DFT results

AsGa<sub>3</sub>N<sub>4</sub> [P3m1] was studied in PET-OMat-S+D3(BJ) (machine-learned potential), where its volume equals 12.5 Å³/atom.